Calculated properties

formula & space group & system & functional & remark & result \\
\hline
Sc2S3 & P21/m & - & DFT (PBEsol) & - & min. optical phonon freq. at Γ (imag. as negative) 79.80 1/cm; isotropic average of the lattice thermal conductivity tensor at room temperature 4.548 W/m·K; mean phonon thermal conductivity κ_ph at room temperature, excluding phonon-isotope scattering 4.560 W/m·K \\
TeS2 & C2, #5 & biaxial ε_∥ = +3.6%, (100) plane & PET-OMAD-S+D3(BJ) (machine-learned potential) & doubtful: it relaxed to a cell whose proportions differ from the given one's by over 8% & strain-induced change in total energy 11.10 meV per atom; direction-averaged in-plane stress σ_ip (positive for tension) 1.704 GPa \\
MgAlInSe4 & Imma, #74 & - & HSE06 hybrid DFT & - & volume 24.0 Å³/atom \\
V3Mo2 & R-3m & at 12 GPa & r2SCAN meta-GGA & - & volume 13.4 Å³/atom \\
LaBi4AgS8 & R3m & - & DFT (PBEsol) & - & elastic tensor component C13 38.12 GPa; elastic tensor component C33 56.74 GPa; elastic tensor component C44 6.94 GPa; ν_VRH 0.406; longitudinal wave velocity of the polycrystalline aggregate 3.312 km/s; isotropic aggregate V_S 1.314 km/s \\
Ca2Hf3O8 & C2/m, #12 & - & r2SCAN meta-GGA & - & min. optical phonon freq. at Γ (imag. as negative) 88.42 1/cm; ε_∞ (isotropic average) 3.600; long-wavelength index of refraction (isotropic average) 1.897 \\
TaNb2Mo5 & I4/mmm, #139 & - & PET-OMat-S (machine-learned potential) & - & formation energy from the elements -0.10 eV per atom \\
Ba4Zr3PbO12 & Im-3m, #229 & +0.8% uniaxial deformation along [111] & r2SCANh & - & calculated smallest direct gap 3.778 eV; strain-induced change in total energy 0.654 meV per atom; uniaxial stress (tension positive) 1.752 GPa \\
RbHgInF6 & P312 & - & HSE06 hybrid DFT & doubtful: it includes the strain energy of another functional's geometry & formation energy from the elements -2.35 eV per atom \\
3R-MoS2 & R3m & - & HSE06+D3(BJ) & - & calculated band gap 1.26 eV \\
VPd & P2/m & - & SevenNet-l3i5 (machine-learned potential) & - & B_0 194 GPa \\
NbCoSi & F-43m, #216 & - & r2SCAN meta-GGA & - & min. optical phonon freq. at Γ (imag. as negative) 289.9 1/cm; isotropic average of the lattice thermal conductivity tensor at room temperature 37.94 W/m·K; mean phonon thermal conductivity κ_ph at room temperature, excluding phonon-isotope scattering 38.15 W/m·K \\
Ti2ZnGe3 & Amm2, #38 & biaxial ε_∥ = -2%, (100) plane & r2SCAN meta-GGA & - & lattice parameter along the a axis 3.719 Å; b 3.598 Å; c-axis lattice parameter 13.69 Å; density 6.871 g/cm3; ⟨d_NN⟩ 2.604 Å; shortest Ti–neighbor distance in the first coordination shell 2.609 Å \\
ordered La5Mg0.5Cd0.5 & I4/mmm, #139 & - & PBEsol+U+SOC & - & density of states within about 0.4 eV of the Fermi energy 1.344 states/eV per atom \\
HfTiMoCu & P4mm, #99 & - & rSCAN & - & density of states within about 0.2 eV of the Fermi energy 0.876 states/eV per atom; mean magnitude of the group velocity on the Fermi surface 3.664 10⁵ m/s \\
Rb4I3BrF4 & Amm2, #38 & +1% uniaxial deformation along [001] & CAM-B3LYP & - & calculated band gap 5.54 eV \\